Computed values

wurtzite CdSe (space group P63mc, #186), (10-10) surface plane, film 11.2 angstroms in thickness by WC → ionisation energy 5.74 eV; vs measured: CdSe (wurtzite, P63mc): ionisation energy 6.62 eV (photothreshold)
Mg2TiGeO6 (space group R3), neutral Mg vacancy (site 2 of 2), 40-atom cell by GGA-PBEsol → total spin magnetic moment of the cell 2 μB, maximum atom-resolved spin moment 0.196 μB
InGa4P5 (space group Imm2, #44), (100) surface plane, film 5.9 angstroms in thickness by GGA-PBE → average nearest-neighbor distance 2.382 Å, vertical distance between the film's topmost and bottommost nuclei 4.599 Å, shortest interatomic distance 2.341 Å
TiPt3, (111)-oriented film, thickness ~9 Å, Pd replacing the outermost Pt atoms by GGA-PBEsol → density of states within about 0.2 eV of the Fermi energy 0.673 states/eV per atom
Sn2GeSi (space group R3m, #160) by r2SCAN+D3(BJ) (remark: doubtful: it includes the strain energy of another functional's geometry) → heat of formation 0.10 eV/atom
CoNiSi4 (space group R-3m, #166), (11-20) surface plane, film 3.8 angstroms in thickness by SevenNet-0 (machine-learned potential) → surface energy per unit area 1.07 J m⁻²
WVO4 (space group Cmmm), (100) surface, 13.3 Å film by PET-OMat-S (machine-learned potential) → surface energy per unit area 1.68 J m⁻²
ScSbSe2Te (space group R3m, #160), 2D form, 1 layer thick by SCAN (remark: doubtful) → ionisation energy 4.76 eV
CuAl7 (space group R-3m, #166) by LDA → density of states within about 0.2 eV of the Fermi energy 0.372 states/eV per atom
TiSnS2Te2 (space group P3m1, #156) by LDA (remark: doubtful) → density of states within about 0.4 eV of the Fermi energy 0.402 states/eV per atom
Al4BSb5 (space group Imm2) by PBE+D4 (remark: doubtful: it includes the strain energy of another functional's geometry) → heat of formation 0.09 eV/atom
AlBN2 (space group Cm, #8) by r²SCAN → a-axis lattice constant 11.30 Å, unit cell dimension b 2.662 Å, cell parameter along the c axis 4.871 Å, mass density 3.156 g/cm³, average nearest-neighbor distance 1.584 Å, ∠(a, c) of the conventional cell 109.0 deg
Si-III, Ga(Si) defect, 1 out of 32 by MS2 (remark: doubtful: it includes the strain energy of another functional's geometry) → substitutional energy 0.74 eV
K4ZnP2 (space group R-3m) by rev-vdW-DF2 → calculated E_g 0.85 eV
4H-SnS2, 2D form, number of layers: 3 by PBEsol+D3(BJ) → cleavage energy 0.53 J m⁻²
Cu3Bi2 (space group P-3m1, #164) by PBEsol+D3 (remark: doubtful) → density of states within about 0.2 eV of the Fermi energy 0.382 states/eV per atom